Computed values

r2SCAN run on HfZrO4 (Pc), N on O's site next to Sc on Hf's site, polar orthorhombic phase, Hf and Zr in alternate (001) planes, charge +2, on the O site with 2 Hf at 2.04 to 2.13 Å and 1 Zr at 2.17 Å finished: Q_Zr (Bader, single atom at r = 3.7 Å from the defect centre) = 2.68 e, Q_O (Bader, single atom at r = 4.8 Å from the defect centre) = -1.32 e, Q_O (Bader, single atom at r = 5.0 Å from the defect centre) = -1.33 e
r2SCAN run on bixbyite indium oxide (Ia-3), Mg substitutional on In neighboring a Zr substitutional on In, charge 0, on the In site with 6 O at 2.18 Å and the In site with 6 O at 2.13 to 2.23 Å, atom: Zr with 6 O at 2.05 to 2.20 Å, part of the defect finished: QTAIM atomic charge of Zr in the ground state = 2.63 e